First-principles data

formula; space group; system; method; result; observed
B-Nb2O5; -; -; HSE06; "theoretical least direct gap 4.27 eV; theoretical band gap with spin-orbit coupling 4.11 eV; density 5.24 g/cm³; energy above competing phases 20 meV/atom"; "density = 5.29 g/cm³ (B, X-ray); Nb2O5 (orthorhombic, Pbam): band gap = 3.5 eV; Nb2O5 (phase not stated): band gap = 3.4 eV (approximate)"
BaNiAs2(010) slab; Cmcm, No. 63; spin-restricted; r²SCAN; work function 3.90 eV; -
La12CuMg5Pt5TaO36; P-1; -; r²SCAN; magnetic moment 0.00 μB per atom; -
AlGe14As; R3m, No. 160; -; r²SCAN; bulk modulus 70 GPa; -
BiMg2AlMo6O24; Pc, No. 7; -; r²SCAN; volume 16.5 Å³ per atom; -
GeSi2O6(001) slab; C2, No. 5; -; HSE06, as a correction to r²SCAN+rVV10; "ionisation energy by HSE06 9.74 eV; electron affinity by HSE06 2.94 eV"; -
Ba2MgH2Se2; I4/mmm, No. 139; -; HSE06; magnetic moment 0.00 μB per atom; -
NbNiTe2; Pmna; -; r²SCAN+rVV10; theoretical band gap 0.00 eV; -